- alpha-B2O3 in P3121: r²SCAN electronic permittivity 2.74
- arsenopyrite-type RuSbTe: r²SCAN electronic permittivity 18.59, lowest optical vibration 83 cm⁻¹, highest vibration at Γ, with the longitudinal shift 275 cm⁻¹, largest principal refractive index 4.49, mean Born charge of Ru -5.73 e
- PtBa4S3 in #221: r²SCAN electronic permittivity 5.51, lowest optical vibration 48 cm⁻¹, highest vibration at Γ, with the longitudinal shift 228 cm⁻¹, largest principal refractive index 2.35, mean Born charge of Pt -2.24 e
- BaAgP in P63/mmc: r²SCAN electronic permittivity 10.77
- LuSeCl in #59: r²SCAN electronic permittivity 4.58
- ordered CsSn0.5Ge0.5Cl3 in #160: r²SCAN electronic permittivity 4.19
- GaInSe3 in #169: r²SCAN electronic permittivity 6.68, lowest optical vibration at Γ 29 cm⁻¹, highest vibration at Γ, with the longitudinal shift 279 cm⁻¹
- Na2TiO3 in C2/m: r²SCAN electronic permittivity 3.60, lowest optical vibration at Γ 81 cm⁻¹, highest vibration at Γ, with the longitudinal shift 840 cm⁻¹, lowest polar vibration 81 cm⁻¹, static birefringence 7.58
- WO2Br2 in #9: r²SCAN electronic permittivity 5.27
- Nd6Ti8O25 in C2/c: r²SCAN electronic permittivity 5.38, lowest optical vibration at Γ -31 cm⁻¹, highest vibration at Γ, with the longitudinal shift 1036 cm⁻¹
- Sr2NF in #141: r²SCAN electronic permittivity 4.54, lowest optical vibration at Γ 99 cm⁻¹, highest vibration at Γ, with the longitudinal shift 494 cm⁻¹, mean frequency of the polar vibrations 159 cm⁻¹
- Cu3KSe2 in #164: r²SCAN electronic permittivity 5.95
- cubic perovskite ZnCsF3: r²SCAN electronic permittivity 2.64, lowest optical vibration at Γ 122 cm⁻¹, highest vibration at Γ, with the longitudinal shift 366 cm⁻¹
- BiLi3Br6 in #146: r²SCAN electronic permittivity 3.96, lowest optical vibration at Γ 52 cm⁻¹, highest vibration at Γ, with the longitudinal shift 286 cm⁻¹, mean frequency of the polar vibrations 93 cm⁻¹
- Lu3GaZr2F20 in P1: r²SCAN electronic permittivity 2.22, lowest optical vibration at Γ 41 cm⁻¹, highest vibration at Γ, with the longitudinal shift 660 cm⁻¹
- NaSi3BO8 in P-1: r²SCAN electronic permittivity 2.47
- SrSiF6 in #166: r²SCAN electronic permittivity 2.12, lowest optical vibration at Γ -16 cm⁻¹, highest vibration at Γ, with the longitudinal shift 841 cm⁻¹
- Zn2Rb2TeS4 in #12: r²SCAN electronic permittivity 5.22
- ReScK2O6 in #166: r²SCAN electronic permittivity 4.33, lowest optical vibration 43 cm⁻¹, highest vibration at Γ, with the longitudinal shift 911 cm⁻¹, largest principal refractive index 2.19, largest principal Born charge of Sc 5.73 e
- Na4SbP3O12 in #155: r²SCAN electronic permittivity 2.51
- ThGeMoO7 in #160: r²SCAN electronic permittivity 2.61, lowest optical vibration 29 cm⁻¹, highest vibration at Γ, with the longitudinal shift 1005 cm⁻¹, width of negative permittivity between 770 and 1250 cm⁻¹ 98 cm⁻¹
- SbS2 in #12: r²SCAN electronic permittivity 8.30
- Sr3Ru(CN)4 in Cm: r²SCAN electronic permittivity 5.36
- YTiO3F in C2/m: r²SCAN electronic permittivity 3.78, lowest optical vibration 115 cm⁻¹, highest vibration at Γ, with the longitudinal shift 845 cm⁻¹, largest principal refractive index 2.02, largest principal Born charge of Ti 5.76 e